With PBEsol, we obtain for Sn2S3Se [Ima2] (+2% biaxial strain in the (001) plane, other dimensions held) a calculated Eg (direct) of 0.672 eV.